compound  symmetry  case  method  remark  result
Ir  Fm-3m  free-standing 4.04 nm thick (100) film, 21 atomic layers  RPBE on rescaled r²SCAN geometries  this method missed its lab check on elements' work functions  workfunction ϕ 5.40 eV
RuAl(100)-Al surface carrying an atomic P adlayer  -  1.07 nm² of surface per periodic cell  rev-vdW-DF2  -  eΦ at an adsorbate coverage of 0.9 per nm² 3.86 eV; mean atoms-in-molecules (Bader) net charge per adsorbate at 0.9 per square nanometre -1.75 e; eΦ at an adsorbate coverage of 3.7 per nm² 4.88 eV; mean atoms-in-molecules (Bader) net charge per adsorbate at 3.7 per square nanometre -1.67 e; eΦ at an adsorbate coverage of 5.6 per nm² 5.17 eV; mean atoms-in-molecules (Bader) net charge per adsorbate at 5.6 per square nanometre -1.59 e
osmium  P6$_{3}$/mmc, #194  unsupported 0.71-nm-thick nanosheet with (10-10) faces, made, 6 atomic layers thick, outermost Os layer on each side 0.79 Å from the subsurface layer before relaxation  r2SCAN  this method missed its lab check on elements' work functions; magnetic here, unlike the bulk, perhaps spuriously  workfunction ϕ 5.20 eV
adlayer of dmbd on Ru(0001)  -  1.59 nm² cell, dmbd: 2,3-dimethylbutadiene  rev-vdW-DF2  a forced packing, past saturation  eΦ at an adsorbate coverage of 3.8 per nm² 3.46 eV; mean atoms-in-molecules (Bader) net charge per adsorbate at 3.8 per square nanometre -0.56 e; eΦ at an adsorbate coverage of 4.4 per nm² 3.48 eV; mean atoms-in-molecules (Bader) net charge per adsorbate at 4.4 per square nanometre -0.54 e
Cl/δ-Ni$_{2}$Si(100), Ni-terminated, axes b < a < c  -  1.05 nm² of surface per periodic cell  rev-vdW-DF2  -  eΦ at an adsorbate coverage of 5.7 per nm² 5.86 eV; mean atoms-in-molecules (Bader) net charge per adsorbate at 5.7 per square nanometre -0.49 e; eΦ at an adsorbate coverage of 7.6 per nm² 5.88 eV; mean atoms-in-molecules (Bader) net charge per adsorbate at 7.6 per square nanometre -0.51 e; eΦ at an adsorbate coverage of 8.6 per nm² 5.82 eV; mean atoms-in-molecules (Bader) net charge per adsorbate at 8.6 per square nanometre -0.52 e
C$_{6}$H$_{6}$ adsorbate layer on the Si termination of hexagonal MoSi$_{2}$(10-11)  -  1.07 nm² of surface per periodic cell  rev-vdW-DF2  a wider cell binds a lone adsorbate more strongly  eΦ at an adsorbate coverage of 0.9 per nm² 4.42 eV; mean atoms-in-molecules (Bader) net charge per adsorbate at 0.9 per square nanometre -2.13 e
adlayer of MeCp on Si-terminated ZrSi2(021) (axes c < a < b)  -  1.53 nm² of surface per periodic cell  rev-vdW-DF2  -  eΦ at an adsorbate coverage of 0.7 per nm² 4.51 eV; mean atoms-in-molecules (Bader) net charge per adsorbate at 0.7 per square nanometre -0.63 e; eΦ at an adsorbate coverage of 1.3 per nm² 4.19 eV; mean atoms-in-molecules (Bader) net charge per adsorbate at 1.3 per square nanometre -0.65 e; eΦ at an adsorbate coverage of 2.0 per nm² 3.85 eV; mean atoms-in-molecules (Bader) net charge per adsorbate at 2.0 per square nanometre -0.64 e
nickel monoaluminide  Pm-3m, #221  unsupported 0.74-nm-thick nanosheet with (111) faces, made, 9 atomic layers thick, Al-terminated top and bottom, top side covered with 7.1 ordered Cl adatoms per nm²  r2SCAN  this method missed its lab check on elements' work functions  average work function of the top and bottom surfaces 5.24 eV